interstitial Ti in amorphous LaAlO3, charge state +4, averaged over the lowest-energy site in each cell; r²SCAN (remark: this method missed its lab check; a learned potential made the glass); distance from Ti to its nearest atom 1.81 Å
one additional Ti atom in an amorphous SiOₓ network with x = 1.5, charge state +2, averaged over the lowest-energy site in each cell; r²SCAN (remark: this method missed its lab check; the glass is a bond-switching model); distance from Ti to its nearest atom 2.16 Å
Ge (space group Fd-3m), Ti on Ge's site at the 90° Shockley partial, Burgers vector 1/6⟨112⟩, line along ⟨110⟩, glide plane (111), core structure: glide set, with the single-period reconstruction, one defect per 16.1 Å of line; r²SCAN; distance from Ti to its nearest atom (in the bulk, charge -1) 2.51 Å; Löwdin charge of Ti (in the bulk, charge -1) 0.87 e; Hirshfeld moment of Ti (in the bulk, charge -1) 0.84 μB